First-principles data

Crystal; Space group; Method; CBM effective mass [m_0]
ordered Hf0.75Zr0.25O2; P1; r²SCAN; 1.92